Calculated properties

LAK gives a (010) slab of ZnGaNO in Pmc21, no. 26 (5.6 Å slab) an EA of 4.10 eV.